{"compound": "m-hafnium oxide", "system": "Ba_{Hf}-F_{O} pair, charge 0, spin 1/2, on the O site with 3 Hf at a mean 2.08 Å, about C1 symmetry, nucleus: Ba with 1 F at 2.40 Å and 7 O at 2.40 to 3.25 Å, part of the defect, 4.43 Å from the atom with the most spin", "method": "DD-PBE0 on HSE06 geometries", "remark": "this charge is never the stable one; the isotropic part lacks core polarization", "isotropic ¹³⁷Ba hyperfine coupling a [MHz]": 84.4, "anisotropic ¹³⁷Ba hyperfine parameter b (A∥ = a + 2b) [MHz]": 27.9}